Crystal, Case, Method, Remark, NQCC C_Q for ¹⁷O [MHz]
amorphous 1:1:2 indium-gallium-zinc oxide, "O atom (bonded to 2 Ga and 1 Zn at 1.85 to 1.90 Å), pristine, quenched model 7", r2SCAN with semicore states, such values missed their lab check; a learned potential made the glass, 5.38
In2O3 in the amorphous phase, "O atom (bonded to 4 In at 2.11 to 2.44 Å), pristine, quenched model 5", r2SCAN with semicore states, such values missed their lab check; a learned potential made the glass, -2.96
amorphous 10:1:1 indium-gallium-zinc oxide, "O atom (bonded to 2 In and 1 Ga; 2.75 Å from the defect) at interstitial H (charge +1; as a hydroxyl; nearest metals Zn at 2.5 Å, In at 2.7 Å, In at 2.8 Å, In at 2.8 Å and In at 3.4 Å)", HSE06 on r2SCAN geometries, such values missed their lab check; a learned potential made the glass, 5.10
amorphous In-Ga-Zn oxide (In:Ga:Zn = 3:1:1), "O atom (bonded to 3 In and 1 Zn; 2.63 Å from the defect) at an O vacancy holding two H (charge 0; as two H on metals; the missing O was bonded to 3 In and 1 Zn; nearest metals In at 2.1 Å, In at 2.1 Å, Zn at 2.3 Å, In at 2.5 Å and Zn at 2.9 Å)", HSE06 on r2SCAN geometries, such values missed their lab check; a learned potential made the glass, 1.43
amorphous 1:2:1 indium-gallium-zinc oxide, "O atom (bonded to 2 In, 1 Ga and 1 Zn; 3.20 Å from the defect) at an O vacancy holding two H (charge +2; as one H on metal and a hydroxyl; the missing O was bonded to 1 In, 1 Ga and 1 Zn; nearest metals Zn at 1.9 Å, Ga at 2.1 Å, In at 2.9 Å, Ga at 3.3 Å and Ga at 3.3 Å)", HSE06 on r2SCAN geometries, such values missed their lab check; a learned potential made the glass, -3.63
"indium zinc oxide (amorphous, 1 In per 3 Zn)", "O atom (bonded to 4 Zn; 3.72 Å from the defect) at an O vacancy with one H 2.2 Å away (charge -1; as H on metal; the missing O was bonded to 1 In and 3 Zn; the metals nearest to the vacant site are Zn at 1.6 Å, In at 1.9 Å, Zn at 2.1 Å, Zn at 2.2 Å and Zn at 3.2 Å)", HSE06 on r2SCAN geometries, "such values missed their lab check; a learned potential made the glass; the structure isn't a minimum in HSE06; it may ionize in a larger cell; metals trap two of the electrons, and in HSE06 such forms are almost never as stable as charge +1", 1.38
amorphous 2:1:2 indium-gallium-zinc oxide, "O atom (bonded to 1 In, 1 Ga and 1 Zn; 3.19 Å from the defect) at two interstitial H from a split H2 (charge 0; as one H on metal and a hydroxyl; the metals nearest to either H are In at 1.9 Å, Zn at 2.4 Å, Zn at 2.4 Å, Zn at 2.5 Å and Zn at 2.5 Å)", HSE06 on r2SCAN geometries, such values missed their lab check; a learned potential made the glass, 5.32
"indium gallium oxide (amorphous, 3 In per 1 Ga)", "O atom (bonded to 1 In and 3 Ga at 1.89 to 2.16 Å), pristine, quenched model 5", LAK on r2SCAN geometries, such values missed their lab check; a learned potential made the glass, 2.23
amorphous 3:2:1 indium-gallium-zinc oxide, "O atom (bonded to 1 In, 1 Ga and 1 Zn; 3.42 Å from the defect) at interstitial H (charge -1; as H on metal; nearest metals Zn at 1.8 Å, In at 1.9 Å, Ga at 2.6 Å, Ga at 3.0 Å and In at 3.0 Å)", LAK on r2SCAN geometries, such values missed their lab check; a learned potential made the glass; usually not the lowest form at this charge, 4.86
amorphous In-Ga oxide (In:Ga = 1:2), "O atom (bonded to 2 In and 1 Ga; 2.34 Å from the defect) at an O vacancy holding one H (charge -1; as H on metal; the missing O was bonded to 1 In and 2 Ga; nearest metals Ga at 1.5 Å, In at 1.6 Å, Ga at 2.3 Å, Ga at 3.3 Å and In at 3.4 Å)", LAK on r2SCAN geometries, "such values missed their lab check; a learned potential made the glass; metals trap two of the electrons, and in HSE06 such forms are almost never as stable as charge +1", 4.91
"indium zinc oxide (amorphous, 5 In per 1 Zn)", "O atom (bonded to 2 In and 2 Zn; 3.42 Å from the defect) at an O vacancy holding two H (charge 0; as two H on metals; the missing O was bonded to 2 In and 1 Zn; nearest metals Zn at 1.9 Å, In at 2.2 Å, In at 2.4 Å, Zn at 3.2 Å and In at 3.4 Å)", HSE06 on r2SCAN geometries, such values missed their lab check; a learned potential made the glass; the structure isn't a minimum in HSE06, 3.71
"indium zinc oxide (amorphous, 1 In per 1 Zn)", "O atom (bonded to 4 Zn; 3.52 Å from the defect) at an O vacancy (charge +2; the missing O was bonded to 1 In and 3 Zn; nearest metals In at 1.9 Å, Zn at 2.2 Å, Zn at 2.6 Å, Zn at 3.0 Å and Zn at 3.3 Å)", HSE06 on r2SCAN geometries, such values missed their lab check; a learned potential made the glass; includes a lasting rearrangement of the glass, 2.34